Calculated properties

When the reaction of HF with Ga(OH)$_2$(H$_2$O)–NHGa(OH)$_2$(H$_2$O) (model compound for GaN) that cleaves the Ga–N linkage in aqueous solution (3 additional explicit water molecules, 1 M etchant, pathway in which the metal first binds the incoming group) is calculated with PBE0-D3(BJ)/SMD//B3LYP-D4 (remark: this method missed its lab check; includes the metal's uptake of water; the metal may hold too few waters; forms with a further bridge, which can be much lower, were left out), the Gibbs free energy of association of the separated reactants into the reactant complex at 25 °C is -10.7 kJ mol⁻¹, the Gibbs energy of activation for TS1 measured from the separated reactants (Ga-F formation and H transfer, 25 °C) is 8.2 kJ mol⁻¹, the free energy at 25 °C of the intermediate with the bond unbroken and a new non-aqua ligand on the metal centre, relative to the isolated reactants is -23.1 kJ mol⁻¹, the ΔG of TS2 vs. separated reactants (Ga–N cleavage, 25 °C) is 22.3 kJ mol⁻¹ and the free energy of the product complex with respect to the isolated reactants at 25 °C is -44.6 kJ mol⁻¹.
When wurtzite ZnO with 4.17% uncompensated vacancies on the oxygen sublattice (Zn$_{48}$O$_{46}$ periodic cell, no epitaxial constraint, relaxed lattice) is calculated with r²SCAN+rVV10 (remark: the same calculation in HSE06 missed its lab check), the calculated bandgap energy (counting any defect levels) is 2.0 eV.
We ran r2SCAN on a Zn atom (neighbours O at 1.92, 1.98, 1.99 and 2.06 Å; nearest metal Zn at 2.71 Å) in amorphous In-Ga-Zn oxide (In:Ga:Zn = 2:1:1) (defect-free, quenched sample 6) (remark: not checked against measurements; a learned potential made the glass) and found that its initial-state Zn 1s core-level binding energy shift relative to the Zn average in the defect-free film is -0.02 eV.
When Ge(OH)$_3$-OSiH$_3$ + F⁻(aq) (Ge–O cleavage, SiGe oxide cluster model) (plus 3 explicit H2O, etchant conc. 1 M, proceeding associatively) is calculated with ωB97M-V/C-PCM//B3LYP-D4 (remark: this method missed its lab check; the change with temperature is unreliable), the decadic logarithm of the Eyring–Polanyi rate per bond in s⁻¹ at 80 °C with etchant at 1 mol dm⁻³ is 4.7.
We ran r²SCAN+rVV10 on bis(dimethylamino)dimethylsilane adsorbed on amorphous Ta2O5 with 4.7 OH per nm² (1.27 nm² cell) (remark: one patch of a glass that a learned potential made; the slab has a lower form) and found that its change in surface dipole moment per simulation cell upon adsorption (positive when its positive end faces outward) is 0.45 e Å, its ΔE$_{ZPE}$ of adsorption is 0.07 eV and its adsorption entropy ΔS$_{ads}$ at 250 °C and 1 bar, harmonic approximation is -234 J/(mol K).
When substitutional Sn on the Sb sublattice at an anti-phase boundary on (110) in gallium antimonide (#216) (charge state -1) is calculated with HSE06 on r²SCAN geometries (VASP) (remark: not checked against measurements), the E$_{seg}$ at the site nearest the fault plane, negative for binding is -0.228 eV.
We ran harmonic transition-state theory on rev-vdW-DF2 on SiHBr* → SiH* + Br* on Mo(111) (remark: this method missed its lab check on barriers; no saddle, as the path falls straight to the products; a reactant or product has no intact minimum; further bonds break past the saddle) and found that its 300 °C reverse rate constant per site at unit coverages, log10(k/s⁻¹) is -7.0.
We ran HSE06 on S$_{O}$ in monoclinic zirconia (minimum-energy configuration at every charge state) (remark: the supercell may bias an open shell's anisotropy; not checked against measurements) and found that its (0/-1) charge transition level above the VBM at -1.5% hydrostatic volume change is 5.157 eV, its (0/-1) charge transition level above the VBM at +1.5% hydrostatic volume change is 5.070 eV, its thermodynamic transition level ε(0/-1) relative to the valence band maximum under -2% biaxial strain in the (001) plane is 5.215 eV, its thermodynamic transition level ε(0/-1) relative to the valence band maximum under +2% biaxial strain in the (001) plane is 5.039 eV, its ε(0/-1) − E$_{VBM}$ under [100] uniaxial stress at -1% strain is 5.157 eV and its ε(0/-1) − E$_{VBM}$ under [100] uniaxial stress at +1% strain is 5.055 eV.
We ran r²SCAN+rVV10 on the reaction O-H* + MoF6 → O-MoF5* + HF (with that O pulled off the surface) on amorphous HfO2 with 6.7 OH per nm² (1.19 nm² cell) (remark: one patch of a glass that a learned potential made; other bonds change too) and found that its atoms-in-molecules (AIM) charge of the reacting Mo atom at the transition state is 3.07 e and its atoms-in-molecules (AIM) charge of the reacting F atom at the transition state is -0.78 e.
We ran LAK + defect scattering theory on off-center B on the Ir site in iridium (#225) and found that its dρ_0/dc (c → 0) is 4.71 μΩ cm per at.%.
We ran LAK on r²SCAN geometries on an O atom (bonded to 3 In and 1 Ga at 1.88 to 2.35 Å) (the higher in coupling of 2 such) in amorphous ternary oxide containing indium and gallium in a mole ratio of 2 to 1 (quenched structure 2, no defects) (remark: such values missed their lab check; a learned potential made the glass) and found that its ¹⁷O quadrupole coupling constant (C_Q) is 3.22 MHz.
When the aqueous cleavage of the Ga-N bond of [Ga(OH)3-NH2]⁻ (a cluster model of GaN in an alkali) by H3PO4 (3 further explicit waters, etchant at 1 mol/L, a path on which the metal first binds the new group) is calculated with LC-ωPBE-D3(BJ)/SMD//B3LYP-D4 (remark: this method missed its lab check; the metal has fewer neighbors than in many solids, so may react far more easily than its film; the metal may hold too few waters; ωB97M-V's barriers on metals are below measured ones), the activation free energy at 25 °C (largest rise from the reactants or any earlier minimum) is 38.9 kJ mol⁻¹ and the decadic logarithm of the Eyring–Polanyi rate per bond in s⁻¹ at 25 °C with etchant at 1 mol dm⁻³ is 6.0.
We ran LAK ΔSCF on r²SCAN geometries on an O atom (bonded to 2 Ti at 2.05 to 2.14 Å and 2 Hf at 2.17 to 2.18 Å; 2.1 Å into the monoclinic HfO2(010) from the electrode's outer plane) in a stack of monoclinic HfO$_2$(010) sandwiched between TiN(001) electrodes with an excess of 7.5 O atoms/nm² (remark: atoms' shifts narrowly missed their lab check; one small model of the interface; the shift's zero is unsure by a few tenths of an eV) and found that its ΔBE(O 1s) vs. the mean in monoclinic HfO$_2$(010) at 3–5.5 Å from the metal is -0.93 eV.
We ran transition-state theory on r²SCAN+rVV10 on the reaction [C5H6O2]H* + RuCp2 → [C5H6O2]Ru(C5H5)* + CpH (RuCp2 = bis(cyclopentadienyl)ruthenium) at a full inhibitor layer of acetylacetone (enol) (bound by Hacac → C5H7O2* + ½ H2; 2.5 per nm²) on pristine Ru(0001) (in-plane cell area 1.57 nm², pressure of the gas 10 Pa) (remark: not checked against measurements; the product can fall back, so it assumes a further step that takes 1 s; with estimated vibrations) and found that its lg(r$_{net}$ / s⁻¹) per site, competing pathways excluded, T = 150 °C is -22.3, its lg(r$_{net}$ / s⁻¹) per site, competing pathways excluded, T = 250 °C is -17.7 and its lg(r$_{net}$ / s⁻¹) per site, competing pathways excluded, T = 350 °C is -14.4.
We ran ωB97M-V//ωB97X-D3(BJ) on the gas-phase dissociative electron attachment e⁻ + SiF(OMe)3 → Si(OMe)3⁻ + F (remark: not checked against measurements) and found that its thermochemical reaction threshold ΔE(0 K) is 5.57 eV.
When SnFI⁺ formation from gas-phase SnFI$_2$ (e⁻ + SnFI$_2$ → SnFI⁺ + I + 2e⁻) is calculated with ωB97M-V//ωB97X-D3(BJ) (remark: not checked against measurements), the thermochemical reaction threshold ΔE(0 K) is 9.86 eV.
When the reaction [C2F3O2]* + Hf(NMe2)4 → NMe2* + [C2F3O2]Hf(NMe2)3 (Hf(NMe2)4 = tetrakis(dimethylamido)hafnium) at a full inhibitor layer of CF3COOH (bound by CF3COOH + NH2* → C2O2F3* + NH3; 3.4 per nm²), less one molecule per cell, on amorphous Si3N4 with 4.3 NH2 and 4.3 NH per nm² (1.16 nm² cell) is calculated with ωB97M-V//r²SCAN+rVV10 (remark: not checked against measurements; an unconfirmed saddle; its edge-sharing tetrahedra may be unusually reactive; one patch of a glass that a learned potential made; the slab has a lower form), the saddle-point energy relative to the isolated reactants is 1.20 eV and the E$_{TS}$ − E$_{IS}$, with the adsorbed state as initial state (IS) is 2.05 eV.
When the gas-phase ion-pair formation e⁻ + AcOtBu → (CH3)3COC(O)CH2⁺ (rearranged) + H⁻ + e⁻ (parent molecule: tert-butyl acetate) is calculated with PBE0-D3(BJ)//ωB97X-D3(BJ) (remark: not checked against measurements), the thermochemical reaction threshold ΔE(0 K) is 11.32 eV.
When the aqueous-phase hydrolysis of the Ge-O linkage by water in the Ge(OH)$_3$-OGe(OH)$_3$ cluster representing GeO$_2$ (3 additional explicit water molecules, pure water, associative mechanism) is calculated with r²SCAN-D4/SMD//B3LYP-D4 (remark: this method missed its lab check; in ωB97M-V/SMD it lies below a neighboring minimum, so is no barrier from that side), the Gibbs free energy of the first transition state (Ge-O bond formation) relative to the separated reactants at 25 °C is 20.8 kJ mol⁻¹, the TS2 free energy referenced to the free reactants (H-transfer step, T = 25 °C) is 24.3 kJ mol⁻¹ and the ΔG(separated reactants → H-transfer TS3) at 25 °C is 25.8 kJ mol⁻¹.
When the prereaction complex for gas-phase formation of Al(NH₂NH)Cl₂ and HCl from AlCl₃ and N₂H₄ by protonolysis (singlet) is calculated with ωB97X-D3(BJ), the r(H–Cl) for the bond made in the reaction is 2.81 Å and the MBO of the H–Cl bond that forms in the reaction is 0.03.
When the gas-phase ion-pair dissociation e⁻ + IrOBr$_3$ → IrBr$_3$⁺ + O⁻ + e⁻ is calculated with B2GP-PLYP-D3(BJ)//ωB97X-D3(BJ) (remark: not checked against measurements; a ground state's spin is unsure), the thermochemical reaction threshold ΔE(0 K) is 11.96 eV.
We ran RPBE + dilute-defect thermodynamics with r²SCAN vibrations on Vac$_{Pd}$ in AlPd (#198) (remark: the same calculation in r2SCAN missed its lab check on diffusion in compounds) and found that its lg c$_d$ at thermal equilibrium, 400 °C, stoichiometric material, c$_d$ per lattice site is -10.5, its base-10 logarithm of the equilibrium number of defects per lattice site at 400 °C in off-stoichiometric material with 0.2 at.% excess aluminum is -6.9 and its base-10 logarithm of the equilibrium number of defects per lattice site at 400 °C in off-stoichiometric material with 0.2 at.% excess palladium is -14.1.
When the Σ3 (331)/(5 5 11)[1-10] asymmetric tilt grain boundary in diamond-cubic Si is calculated with r2SCAN (remark: not checked against measurements), the work of separation relative to the crystal's relaxed free surfaces is 3.01 J/m2 and the Griffith work of fracture of the perfect crystal on the boundary planes is 3.42 J/m2.
We ran RPBE ΔSCF on r²SCAN+rVV10 geometries on an N atom (bonded to 2 C and Ta; one of 3 alike) of gaseous (tert-butylimido)tris(ethylmethylamido)tantalum (Ta(NtBu)(NEtMe)3) (isolated molecule) (remark: its lab check passed, but lacked some of these elements) and found that its N 1s binding energy (referenced to the vacuum level, calibrated to one measured line) is 402.90 eV and its N 1s BE shift from N with 3 bonded H neighbors in NH$_3$ vapor is -2.62 eV.